## BaSrCa2Sb2O (I4mm), N substituting for O, 1 in 5
DFT-HSE06 results
calculated widest band gap in the vicinity of the Fermi level: 1.183 eV
calculated occupied-unoccupied gap: 0.000 eV

## lanthanum yttrium oxide (P-6m2), neutral V_Y center, 30-atom host supercell
DFT-HSE06 results
calculated widest band gap in the vicinity of the Fermi level: 3.074 eV
calculated occupied-unoccupied gap: 0.000 eV
total spin magnetic moment of the cell: 3 μB
maximum spin magnetic moment on a single atom: 0.355 μB